Simulation summary

Formula; Space group; Functional; Result
thulium platinum boride TmPt2B; P6_222, #180; r2SCAN; Fermi-level density of states g(E_F) in the presence of SOC 0.18 per eV per atom
NiRhBi2; P-3m1; r2SCAN; Fermi-level density of states g(E_F) in the presence of SOC 0.60 per eV per atom
hafnium zirconium silver nitride Hf2ZrAgN; P4/mmm, #123; r2SCAN; Fermi-level density of states g(E_F) in the presence of SOC 0.44 per eV per atom
yttrium tantalum indium carbide Y4Ta2In3C3; C2/c, #15; r2SCAN; Fermi-level density of states g(E_F) in the presence of SOC 0.36 per eV per atom
PtIn2; C2/m; r2SCAN; Fermi-level density of states g(E_F) in the presence of SOC 0.33 per eV per atom
Ca4Mg3Ir2; C2/m; r2SCAN; "Fermi-level density of states g(E_F) in the presence of SOC 0.54 per eV per atom; atomization energy per atom with SOC 3.20 eV atom⁻¹"
SrRhBi3 intermetallic; Pmn2_1, #31; r²SCAN+rVV10; Fermi-level density of states g(E_F) in the presence of SOC 0.51 per eV per atom
TaPt6Sn; P4/mmm; r2SCAN; Fermi-level density of states g(E_F) in the presence of SOC 0.52 per eV per atom
Hf3PdZn2 intermetallic; P4mm, #99; r2SCAN; Fermi-level density of states g(E_F) in the presence of SOC 0.51 per eV per atom
BaPt2In9 intermetallic; P6/mmm, #191; r2SCAN; Fermi-level density of states g(E_F) in the presence of SOC 0.39 per eV per atom
platinum telluride Pt3Te2; C2/c, #15; r2SCAN; Fermi-level density of states g(E_F) in the presence of SOC 0.41 per eV per atom
Ti6AuGa intermetallic; Pm-3, #200; r2SCAN; Fermi-level density of states g(E_F) in the presence of SOC 1.01 per eV per atom
europium palladium antimonide EuPdSb; Pnma, #62; r2SCAN; Fermi-level density of states g(E_F) in the presence of SOC 1.33 per eV per atom
TaNb14Sb; P4/mmm; r2SCAN; Fermi-level density of states g(E_F) in the presence of SOC 1.10 per eV per atom
MgAu5In4 intermetallic; P1, #1; r2SCAN; Fermi-level density of states g(E_F) in the presence of SOC 0.32 per eV per atom
C2GdI2Y; Cm, #8; r²SCAN+rVV10; Fermi-level density of states g(E_F) in the presence of SOC 0.27 per eV per atom
Mg3Cu8Sn intermetallic; R3m, #160; r2SCAN; Fermi-level density of states g(E_F) in the presence of SOC 0.38 per eV per atom
La2RuAu intermetallic; P2/m, #10; r2SCAN; Fermi-level density of states g(E_F) in the presence of SOC 0.52 per eV per atom
rubidium uranium neptunium sulfide Rb4UNp3S8; R-3m, #166; r²SCAN+rVV10; Fermi-level density of states g(E_F) in the presence of SOC 0.08 per eV per atom
gadolinium scandium gold germanide GdScAu2Ge2; P3m1, #156; r2SCAN; Fermi-level density of states g(E_F) in the presence of SOC 0.15 per eV per atom
yttrium gold antimonide YAu4Sb; F-43m, #216; r2SCAN; Fermi-level density of states g(E_F) in the presence of SOC 0.18 per eV per atom
Ag14AuAl intermetallic; Amm2, #38; r2SCAN; Fermi-level density of states g(E_F) in the presence of SOC 0.25 per eV per atom
HfTa3Ga2; Fmm2; r2SCAN; Fermi-level density of states g(E_F) in the presence of SOC 0.52 per eV per atom
Sc3HfAl8 intermetallic; P3m1, #156; r2SCAN; "Fermi-level density of states g(E_F) in the presence of SOC 0.47 per eV per atom; atomization energy per atom with SOC 4.41 eV atom⁻¹"